DFT results

| Compound | Symmetry | Case | Theory | Remark | ¹⁷⁷Hf Fermi contact hyperfine interaction [MHz] | ¹⁷⁷Hf anisotropic hyperfine parameter b (A∥ = a + 2b) [MHz] |
|---|---|---|---|---|---|---|
| monoclinic HfO2 | P21/c | N–N complex (N_O–N_O), charge +1, spin 1/2, on the O site with 3 Hf at a mean 2.08 Å and the O site with 3 Hf at a mean 2.08 Å, about C1 symmetry, nucleus: Hf with 6 O at 2.05 to 2.25 Å and 1 N at 2.19 Å, 2.19 Å from the atom with the most spin | r²SCAN on HSE06 geometries | the isotropic part lacks core polarization | -12.8 | 0.69 |